First-principles data

- SnSi2Ge3 (I-4m2): revPBE (remark: doubtful: the gap is so narrow that the bands may be crossed or inverted) theoretical minimum direct energy gap 0.055 eV